Computed values

r²SCAN predicts that Ga4MgO7 in C2/c, no. 15 has a minimum Ga–O interatomic distance of 1.80 Å and a minimum Mg–O interatomic distance of 2.01 Å.
r²SCAN gives Sr6GeO8 in Fm-3m, no. 225 a minimum Ge–O interatomic distance of 2.00 Å and a minimum Sr–O interatomic distance of 2.50 Å.
r2SCAN+rVV10 gives ZrS2Cl2 in C2/m, no. 12 a S–S nearest-neighbor distance of 2.06 Å and a minimum Zr–Cl interatomic distance of 2.55 Å.
r2SCAN+rVV10 predicts that Sb3TeI4Cl3 in P3m1, no. 156 has a minimum Sb–Cl interatomic distance of 2.70 Å, a minimum Sb–Te interatomic distance of 2.96 Å and a minimum Sb–I interatomic distance of 3.02 Å.
r²SCAN predicts that CoW2B2 in Immm, no. 71 has a B–B nearest-neighbor distance of 1.88 Å, a minimum Co–B interatomic distance of 2.07 Å and a minimum W–B interatomic distance of 2.33 Å.
r²SCAN gives geikielite (magnesium titanium trioxide) a minimum Ti–O interatomic distance of 1.86 Å and a minimum Mg–O interatomic distance of 2.05 Å.
r2SCAN+rVV10 gives Sr4Se3 in R-3m a minimum Sr–Se interatomic distance of 3.11 Å.
r²SCAN gives V15TiO24 in P1, no. 1 a minimum Ti–O interatomic distance of 1.88 Å and a minimum V–O interatomic distance of 1.94 Å.
r²SCAN predicts that diplatinum silicide (Pt2Si) in I4/mmm, no. 139 has a minimum Pt–Si interatomic distance of 2.47 Å.
r²SCAN predicts that HfGa2-type Al2Ti has an Al–Al nearest-neighbor distance of 2.72 Å and a minimum Ti–Al interatomic distance of 2.73 Å.
r2SCAN+rVV10 predicts that Ge2Sb2S5 in P-3m1, no. 164 has a minimum Ge–S interatomic distance of 2.48 Å and a minimum Sb–S interatomic distance of 2.65 Å.
r2SCAN+rVV10 gives InCd2AgSe4 in I-42m, no. 121 a minimum In–Se interatomic distance of 2.59 Å, a minimum Ag–Se interatomic distance of 2.64 Å and a minimum Cd–Se interatomic distance of 2.64 Å.